Simulation summary

[ωB97M-V//PBE0-D3(BJ)] the gas-phase reaction V(iPr)4 → VH(iPr)3 + propene (remark: not checked against measurements): Δ_rG (500 K, 1 bar) = 20 kJ/mol, Δ_rG (700 K, 1 bar) = -18 kJ/mol